Computed values

Task: estimate the rev-vdW-DF2 result for the reaction Mo((CH3)3CN)2(N(CH3)2)2* + O* → Mo(CH3C(CH2)(CH3)N)((CH3)3CN)(N(CH3)2)2* + OH* on Mo(111) (remark: this method missed its lab check).
Answer: activation barrier from the separately adsorbed reactants 0.84 eV

Q: What does RPBE//rev-vdW-DF2 give for *Ti(NH₂)I₂ + *H → *Ti(NH₂)I + *HI on the mixed N/Ti-terminated TiN(100) surface (remark: only an estimate, as no saddle converged)?
A: The activation barrier from the separately adsorbed reactants is 1.81 eV.

Q: What does RPBE//rev-vdW-DF2 give for the reaction iPr-amd* + NH3* → HiPr-amd* + NH2* on Cu(111) (HiPr-amd: N,N'-diisopropylacetamidine, iPr-amd: N,N'-diisopropylacetamidinate)?
A: The activation barrier from the separately adsorbed reactants is 0.92 eV.

Task: estimate the optB88-vdW//rev-vdW-DF2 result for the reaction RhCp(CO)2* + H* → Rh(CO)2* + CpH* on Rh(111) precovered with 5.1 H per nm² (1.57 nm² of surface per periodic cell) (remark: the same calculation in rev-vdW-DF2 missed its lab check on clean surfaces' barriers; only an estimate, as no saddle converged).
Answer: activation barrier from the separately adsorbed reactants 1.88 eV